* amorphous form of InGaZnO4, In atom (neighbours O at 2.03, 2.13, 2.17 and 2.21 Å; H at 1.78 Å; nearest metal Zn at 3.01 Å; 1.78 Å from the defect) at an O vacancy holding one H (charge +1; as H on metal; the missing O was bonded to 3 In; nearest metals In at 2.0 Å, In at 2.1 Å, In at 2.3 Å, Zn at 3.1 Å and In at 3.1 Å): r²SCAN (remark: not checked against measurements; a learned potential made the glass; without the cell's charged background, about 0.2 eV higher per unit of positive charge; with the core hole its sign may differ) initial-state In 1s binding-energy shift (relative to its element's mean in the defect-free film) 0.15 eV, initial-state In 1s binding-energy shift (relative to the same atom without the defect) 0.31 eV
* amorphous In-Ga-Zn oxide (In:Ga:Zn = 3:1:2), In atom (bonded to 6 O; 3.87 Å from the defect) at interstitial H (charge -1; as a hydroxyl; nearest metals Ga at 2.4 Å, In at 2.6 Å, Zn at 2.7 Å, In at 2.7 Å and In at 2.9 Å): r²SCAN (remark: not checked against measurements; a learned potential made the glass; metals trap two of the electrons, and in HSE06 such forms are almost never as stable as charge +1; includes a lasting rearrangement of the glass; without the cell's charged background, about 0.2 eV higher per unit of positive charge; with the core hole its sign may differ) initial-state In 1s binding-energy shift (relative to its element's mean in the defect-free film) -0.27 eV, initial-state In 1s binding-energy shift (relative to the same atom without the defect) 0.15 eV
* amorphous In-Ga-Zn oxide (In:Ga:Zn = 3:1:1), In atom (bonded to 5 O; 2.63 Å from the defect) at interstitial H (charge +1; as a hydroxyl; nearest metals In at 2.6 Å, In at 2.7 Å, Zn at 2.9 Å, In at 2.9 Å and In at 3.1 Å): r²SCAN (remark: not checked against measurements; a learned potential made the glass; without the cell's charged background, about 0.2 eV higher per unit of positive charge; with the core hole its sign may differ) initial-state In 1s binding-energy shift (relative to its element's mean in the defect-free film) 0.11 eV, initial-state In 1s binding-energy shift (relative to the same atom without the defect) 0.29 eV
* amorphous oxide with a metal composition of In:Ga:Zn = 2:2:1, In atom (neighbours O at 2.13, 2.13, 2.14 and 2.22 Å; H at 1.75 Å; nearest metal In at 3.31 Å; 1.75 Å from the defect) at interstitial H (charge -1; as H on metal; nearest metals In at 1.8 Å, Ga at 2.7 Å, In at 2.9 Å, Ga at 3.3 Å and Ga at 3.7 Å): r²SCAN (remark: not checked against measurements; a learned potential made the glass; usually not the lowest form at this charge; includes a lasting rearrangement of the glass; without the cell's charged background, about 0.2 eV higher per unit of positive charge; with the core hole its sign may differ) initial-state In 1s binding-energy shift (relative to its element's mean in the defect-free film) -0.48 eV, initial-state In 1s binding-energy shift (relative to the same atom without the defect) -0.07 eV
* amorphous oxide with a metal composition of In:Ga:Zn = 1:1:2, In atom (bonded to 5 O; 3.81 Å from the defect) at an O vacancy (charge 0; the missing O was bonded to 1 In, 1 Ga and 1 Zn; nearest metals Ga at 1.4 Å, In at 1.8 Å, Zn at 2.4 Å, Zn at 3.2 Å and Zn at 3.3 Å): r²SCAN (remark: not checked against measurements; a learned potential made the glass; with the core hole its sign may differ) initial-state In 1s binding-energy shift (relative to its element's mean in the defect-free film) 0.20 eV, initial-state In 1s binding-energy shift (relative to the same atom without the defect) 0.10 eV
* amorphous oxide with a metal composition of In:Ga:Zn = 4:1:1, In atom (bonded to 5 O; 3.80 Å from the defect) at interstitial H (charge -1; as H on metal; nearest metals Zn at 1.8 Å, In at 1.8 Å, In at 2.8 Å, Ga at 2.9 Å and In at 3.0 Å): r²SCAN (remark: not checked against measurements; a learned potential made the glass; usually not the lowest form at this charge; without the cell's charged background, about 0.2 eV higher per unit of positive charge; with the core hole its sign may differ) initial-state In 1s binding-energy shift (relative to its element's mean in the defect-free film) -0.32 eV, initial-state In 1s binding-energy shift (relative to the same atom without the defect) -0.51 eV
* amorphous indium-zinc oxide (1:1 In:Zn), In atom (bonded to 5 O; to 6 O without the defect; 2.06 Å from the defect) at an O vacancy (charge 0; the missing O was bonded to 2 In and 1 Zn; nearest metals Zn at 1.7 Å, In at 1.7 Å, In at 2.1 Å, In at 3.2 Å and In at 3.4 Å): r²SCAN (remark: not checked against measurements; a learned potential made the glass; with the core hole its sign may differ) initial-state In 1s binding-energy shift (relative to its element's mean in the defect-free film) 0.51 eV, initial-state In 1s binding-energy shift (relative to the same atom without the defect) 0.50 eV
* amorphous indium-gallium oxide (1:1 In:Ga), In atom (bonded to 5 O; 3.84 Å from the defect) at an O vacancy (charge 0; the missing O was bonded to 1 In and 3 Ga; nearest metals In at 1.5 Å, Ga at 1.6 Å, Ga at 2.7 Å, Ga at 2.7 Å and Ga at 3.1 Å): r²SCAN (remark: not checked against measurements; a learned potential made the glass; includes a lasting rearrangement of the glass; with the core hole its sign may differ) initial-state In 1s binding-energy shift (relative to its element's mean in the defect-free film) 0.17 eV, initial-state In 1s binding-energy shift (relative to the same atom without the defect) -0.08 eV
* amorphous oxide with a metal composition of In:Ga:Zn = 4:2:3, In atom (bonded to 5 O; 2.69 Å from the defect) at interstitial H (charge -1; as a hydroxyl; nearest metals Zn at 2.3 Å, Zn at 2.3 Å, Zn at 2.5 Å, In at 2.7 Å and In at 3.1 Å): r²SCAN (remark: not checked against measurements; a learned potential made the glass; it may ionize in a larger cell; metals trap two of the electrons, and in HSE06 such forms are almost never as stable as charge +1; without the cell's charged background, about 0.2 eV higher per unit of positive charge; with the core hole its sign may differ) initial-state In 1s binding-energy shift (relative to its element's mean in the defect-free film) 0.15 eV, initial-state In 1s binding-energy shift (relative to the same atom without the defect) 0.19 eV
* amorphous oxide with a metal composition of In:Ga:Zn = 5:1:3, In atom (bonded to 6 O; 3.50 Å from the defect) at interstitial H (charge -1; as a hydroxyl; nearest metals Zn at 2.3 Å, Zn at 2.6 Å, Zn at 2.6 Å, In at 2.7 Å and Ga at 3.0 Å): r²SCAN (remark: not checked against measurements; a learned potential made the glass; it may ionize in a larger cell; metals trap two of the electrons, and in HSE06 such forms are almost never as stable as charge +1; without the cell's charged background, about 0.2 eV higher per unit of positive charge; with the core hole its sign may differ) initial-state In 1s binding-energy shift (relative to its element's mean in the defect-free film) -0.63 eV, initial-state In 1s binding-energy shift (relative to the same atom without the defect) 0.01 eV
* amorphous oxide with a metal composition of In:Ga:Zn = 2:1:2, In atom (bonded to 5 O; 3.90 Å from the defect) at an O vacancy (charge 0; the missing O was bonded to 1 In, 1 Ga and 2 Zn; nearest metals Zn at 1.5 Å, Ga at 1.7 Å, In at 1.9 Å, Zn at 2.6 Å and Zn at 3.6 Å): r²SCAN (remark: not checked against measurements; a learned potential made the glass; with the core hole its sign may differ) initial-state In 1s binding-energy shift (relative to its element's mean in the defect-free film) -0.26 eV, initial-state In 1s binding-energy shift (relative to the same atom without the defect) -0.05 eV
* amorphous oxide with a metal composition of In:Ga:Zn = 2:1:1, In atom (bonded to 5 O; 3.34 Å from the defect) at interstitial H (charge +1; as a hydroxyl; nearest metals Zn at 2.4 Å, Ga at 2.5 Å, In at 2.6 Å, In at 2.7 Å and In at 2.7 Å): r²SCAN (remark: not checked against measurements; a learned potential made the glass; without the cell's charged background, about 0.2 eV higher per unit of positive charge; with the core hole its sign may differ) initial-state In 1s binding-energy shift (relative to its element's mean in the defect-free film) 0.16 eV, initial-state In 1s binding-energy shift (relative to the same atom without the defect) -0.11 eV